Simulation summary

According to r²SCAN+rVV10 + transition-state theory with a kT/h prefactor, HfO2/Ge(001) interface with a nearby oxygen vacancy (0.4 Å into the amorphous HfO2 from interface 1, the upper (001) face of Ge against HfO2, total charge 0, reaction: the O vacancy + H2 → 2 H on its cations) (remark: one path at one site in one model; the bonds that change differ from those named; not checked against measurements) has a base-10 logarithm of the zero-point-corrected forward rate in s⁻¹ at 125 °C of -3.2, a base-10 logarithm of the zero-point-corrected forward rate in s⁻¹ at 400 °C of 3.6, a zero-point-corrected log10 of the reverse reaction rate in s⁻¹ at 125 °C of -9.2 and a zero-point-corrected log10 of the reverse reaction rate in s⁻¹ at 400 °C of 0.0. According to optB88-vdW//rev-vdW-DF2, the reaction Pt(CH3)(CO)2* → Pt(CH3)(CO)* + CO* on Pt(111) (remark: the same calculation in rev-vdW-DF2 missed its lab check; a ligand is bound by another atom than usual) has a reaction barrier measured from the adsorbed reactant of 0.08 eV.